When Ta2WSiC4 (P3m1) is calculated with r2SCAN, the density of electronic states g(E) within roughly 0.2 eV on either side of the Fermi level is 0.456 states/eV per atom.
We ran HSEsol on Cu₂Si₂Zn (C2/m) (-1% biaxial strain in the (001) plane) and found that its calculated band-gap energy is 0.00 eV.
We ran r2SCAN+D3(BJ) on SrClI (C2/m) and found that its modulus of rigidity (Hill average) is 8.96 GPa, its Hill Young's modulus E_H is 23.75 GPa and its VRH Poisson's ratio is 0.325.
We ran MACE-MPA-0 (machine-learned potential) on Hf6VSb2 (P-62m) and found that its bulk modulus K is 103 GPa.
We ran HSE06 on STe₅Zn₆ (P3m1) and found that its unit cell dimension a is 4.259 Å, its cell parameter along the c axis is 20.95 Å, its ρ is 5.359 g/cc, its average nearest-neighbor distance is 2.577 Å, its smallest first-neighbour distance of zinc is 2.349 Å and its longest Zn bond length in the first coordination shell is 2.664 Å.
We ran HSE06 on CdHgMgTe₄Zn (Pmm2) (+2% uniaxial strain along [010], other dimensions held) and found that its calculated band-gap energy is 1.39 eV.
When Co₄Ge₄V₃ (Immm) is calculated with r2SCAN, the ρ is 7.981 g/cc, the average nearest-neighbor distance is 2.356 Å, the unit cell dimension a is 3.647 Å, the lattice constant b is 6.441 Å, the cell parameter along the c axis is 12.03 Å and the average distance from the V site to its first coordination shell is 2.686 Å.
We ran HSE06 on CdCs₄Sn₂Zn (C2/m) (on the lattice of Rb4CdZnSn2) and found that its calculated lowest direct bandgap is 0.508 eV.
When AgAu₂In₂Ni (R3m) is calculated with r2SCAN, the density of electronic states g(E) within roughly 0.2 eV on either side of the Fermi level is 0.501 states/eV per atom.
We ran r2SCAN on Ba4ZrTaRu2O12 (R-3m) and found that its unit cell dimension a is 5.880 Å, its cell parameter along the c axis is 28.68 Å, its ρ is 7.052 g/cc, its average nearest-neighbor distance is 2.175 Å, its smallest first-neighbour distance of tantalum is 2.011 Å and its longest Ta bond length in the first coordination shell is 2.011 Å.
We ran PET-OMat-S (machine-learned potential) on Cu₄InMg₃ (I4/mmm) and found that its lowest zone-center optical phonon frequency (negative if imaginary) is 68.01 cm-1.
We ran r2SCAN on YPd (Cmcm) and found that its bulk modulus K is 89 GPa.
We ran r2SCAN on Lu2TeS (P63/mmc) and found that its density of electronic states g(E) within roughly 0.2 eV on either side of the Fermi level is 0.232 states/eV per atom, its modulus of rigidity (Hill average) is 48.32 GPa, its Hill Young's modulus E_H is 122.4 GPa, its ΔE relative to R-3m is -46.08 meV per atom, its VRH Poisson's ratio is 0.266 and its longitudinal sound velocity v_l (polycrystalline) is 4.049 km/s.
We ran PBE on YMn2Ni3 (P6/mmm) and found that its max. atomic spin moment m_s is 3.340 Bohr magnetons.
When Hg₃Mg₃SSe₅ (P3m1) is calculated with vdW-DF-cx, the V/N is 28.1 Å^3/atom.
When Br₆GeK₂ (I4/m) is calculated with LAK, the V/N is 30.9 Å^3/atom.